DFT results

Crystal; Case; Functional; Isotropic ¹³C hyperfine coupling constant [MHz]; Anisotropic ¹³C HFC A_aniso (A∥ = A_iso + 2A_aniso) [MHz]; Voronoi spin population of the atom [electrons]; l = 0 projected spin population in the atom's PAW sphere [electrons]; p contribution to the site's PAW-sphere spin magnetisation [electrons]
diamond (carbon); C interstitial, charge +1, spin 1/2, about D2 symmetry, nucleus: C with 3 C at 1.28 to 1.41 Å, part of the defect and with the most spin, mean of 2 alike; HSE06; 34.4; 43.4; 0.350; 0.012; 0.221